| crystal | space group | case | method | remark | ²⁹Si Fermi contact term [MHz] | axial component b of the ²⁹Si hyperfine tensor (A∥ = a + 2b) [MHz] |
|---|---|---|---|---|---|---|
| 4H-SiC | P6_3mc, No. 186 | Rh(Si), 4H polytype, charge -1, spin 1, on the hexagonal site of Si, about Cs symmetry, nucleus: Si with 4 C at 1.84 to 1.90 Å, 3.1 Å from the atom with the most spin, mean of 2 alike | PBEsol on HSE06 geometries | the ground state is unsure; the isotropic part lacks core polarization | -12.7 | -0.52 |